Calculations on the reaction In(CH3)3(g) → In(CH3)2* + CH3* (dissociative adsorption; In(CH3)2 goes to the P atom and CH3 to the In atom) at the two atoms of one dimer (bare In and bare P) on clean InP(001)-(2×4) with surface heterodimers (2.77 nm² cell) with r²SCAN+rVV10 yield a length of the new In-P bond in the product of 2.50 Å and a length of the new C-In bond in the product of 2.19 Å.